{"formula": "InYN₂", "sg": "P3̄m1, no. 164", "xc": "PET-OMat-S (machine-learned potential)", "elastic constant C44 [GPa]": 84.40, "Poisson's ratio (Hill average)": 0.249, "longitudinal speed of sound in a polycrystal [km/s]": 6.346, "transverse speed of sound in a polycrystal [km/s]": 3.667, "elastic Debye temperature [K]": 504.2}
{"formula": "K₄PBr", "sg": "R3̄m, no. 166", "xc": "PET-OMAD-S (machine-learned potential)", "elastic constant C44 [GPa]": 6.80}